DFT results

A Ga atom (bonded to 4 O at 1.82 to 1.85 Å) in amorphous InGaZnO4 (defect-free, quenched sample 2) was studied in r2SCAN (remark: such values missed their lab check; a learned potential made the glass; the sign means little, as η is near 1), where its ⁷¹Ga NMR quadrupolar coupling parameter C_Q equals 11.3 MHz and its asymmetry parameter η of the electric field gradient tensor equals 0.94.
6-atom silver nucleus on α-cristobalite SiO2(101) bearing 4.9 single (non-geminal) silanols per nm² (lowest-lying isomer found, unreacted with the support) was studied in HSE06+D3(BJ)//r2SCAN+rVV10 (remark: the same calculation in r2SCAN+rVV10 missed its lab check), where its cluster binding energy per atom vs. separated adatoms on the surface (positive = bound) equals 1.32 eV, its per-atom atomisation energy of the adsorbed cluster into gas-phase atoms, leaving the clean slab equals 1.62 eV and its ΔE of fission into supported clusters of size 4 and 2 equals 1.63 eV.